## calcium-doped ZrO2 in the polar Pca2_1 phase, Ca on 3.12% of cation sites with compensating V_O on 1.56% of O sites, (001) film with εxx = εyy = -3% in the film plane, one Zr31CaO63 SQS supercell, all polar units switched together via the tetragonal phase
HSE06 on r²SCAN+rVV10 geometries results
remark: not checked against measurements
ΔEsw (switching barrier): 33.8 meV per formula unit

## (112) slab of tetragonal MoSi2 with one Ta atom substituted at the Mo site 5.0 Å below its Si-terminated surface
RPBE on rescaled rev-vdW-DF2 geometries results
remark: the same calculation in rev-vdW-DF2 missed its lab check on pure metals
substitutional formation energy E_form (Ta supplied by solid tantalum, Mo removed to solid molybdenum): 0.55 eV

## C14 Laves phase Li2Ca (P63/mmc), at the r2SCAN equilibrium geometry
HSE06 results
ρλ along the a axis at constant λ: 11.7 ×10⁻¹⁶ Ω m²
(ρ₀λ)_c, constant mean free path: 15.6 ×10⁻¹⁶ Ω m²
ρ0λ from the directionally averaged conductivity in the constant-mean-free-path approximation: 12.7 ×10⁻¹⁶ Ω m²

## surface step Ru(CH3)* + O* → Ru(CH2)* + OH* on the (0001) face of ruthenium
optB88-vdW//rev-vdW-DF2 results
remark: the same calculation in rev-vdW-DF2 missed its lab check
ETS − EIS, with the reactants adsorbed separately as the initial state: 1.52 eV